Computed values

crystal; method; remark; result
protonolysis reaction In(NH₂)₂Cl(g) + NH₃(g) → In(NH₂)₃(g) + HCl(g); collision-limit rate theory on CCSD(T)//ωB97X-D3(BJ); "the same calculation in ωB97M-V missed its lab check on rates; no saddle was found, and the real rate may be far lower"; "upper bound on log10 k_HPL at 100 °C (k in cm³/molecule/s) -25.0; upper bound on log10 k_HPL at 200 °C (k in cm³/molecule/s) -21.7; upper bound on log10 k_HPL at 300 °C (k in cm³/molecule/s) -19.5; upper bound on log10 k_HPL at 400 °C (k in cm³/molecule/s) -17.9"
gas-phase oxidative addition TaHCp2 + HBr → TaH2Cp2Br; collision theory for hard spheres 5 Å across; "not checked against measurements; no saddle was found, and the real rate may be far lower; one step's saddle wasn't found in DFT; needs a change of spin, so may be far slower; may be far slower at low pressure"; "log10 of the upper-bound rate coefficient in cm³/(molecule·s) at the high-pressure limit (HPL) for the singlet route at 100 °C -9.6; log10 of the upper-bound rate coefficient in cm³/(molecule·s) at the high-pressure limit (HPL) for the singlet route at 200 °C -9.5; log10 of the upper-bound rate coefficient in cm³/(molecule·s) at the high-pressure limit (HPL) for the singlet route at 300 °C -9.5; log10 of the upper-bound rate coefficient in cm³/(molecule·s) at the high-pressure limit (HPL) for the singlet route at 400 °C -9.4"
gas-phase protolytic ligand exchange between InCl₃ and CH₃CH(CH₃)OH forming In(CH₃CH(CH₃)O)Cl₂ and HCl; collision-limit rate theory on r2SCAN-D4//ωB97X-D3(BJ); "the same calculation in ωB97M-V missed its lab check on rates; no saddle was found, and the real rate may be far lower"; "upper bound on log10 k_HPL at 100 °C (k in cm³/molecule/s) -20.6; upper bound on log10 k_HPL at 200 °C (k in cm³/molecule/s) -18.5; upper bound on log10 k_HPL at 300 °C (k in cm³/molecule/s) -17.2; upper bound on log10 k_HPL at 400 °C (k in cm³/molecule/s) -16.3"
the gas-phase ligand exchange SnCl2 + In(CH3)3 → Sn(CH3)Cl + In(CH3)2Cl; collision-limit rate theory on PBE0-D3(BJ)//ωB97X-D3(BJ); "not checked against measurements; no saddle was found, and the real rate may be far lower"; "upper bound on log10 k_HPL at 100 °C (k in cm³/molecule/s) -9.7; upper bound on log10 k_HPL at 200 °C (k in cm³/molecule/s) -9.7; upper bound on log10 k_HPL at 300 °C (k in cm³/molecule/s) -9.7; upper bound on log10 k_HPL at 400 °C (k in cm³/molecule/s) -9.6"